DFT results

crystal; symmetry; functional; directionally averaged hole effective mass (harmonic mean) [m0]
monoclinic Hf2GeSi3N8; Cm; PBEsol; 0.933